At the optB88-vdW//rev-vdW-DF2 level, the dissociation of adsorbed C2H6 into adsorbed C2H5 and H on Ru(10-11) (remark: the same calculation in rev-vdW-DF2 missed its lab check) shows a transition-state energy relative to the adsorbed reactant of 0.59 eV and a transition-state energy relative to the gas-phase reactant of 0.20 eV.
According to rev-vdW-DF2, the reaction Rh(cod)* → Rh* + cod* on Rh(211) (cod: 1,5-cyclooctadiene) (remark: this method missed its lab check; DFT didn't follow the whole path) has a transition-state energy relative to the adsorbed reactant of 1.40 eV.